Computed values

compound & system & theory & remark & vacuum level with the adsorbate relative to that of the adsorbate-free surface [eV] \\
\hline
amorphous SiO$_2$ with 4.1 OH groups/nm² & intact adsorbed BF3, surface coverage 0.69 nm⁻² & r2SCAN on r2SCAN+rVV10 geometries & one small patch, and a learned potential made the glass; the surface is metastable, as it has a lower form; at best metastable, as a reacted form is lower & 0.55 \\
hydroxylated α-Al2O3(0001), with 15.3 bridging OH per nm² & adsorbed product of the step O-H* + SiPh(OMe)3 → O-SiPh(OMe)2* + MeOH, coverage 0.73 per nm² & r2SCAN on r2SCAN+rVV10 geometries & the product may have lower forms & -0.14 \\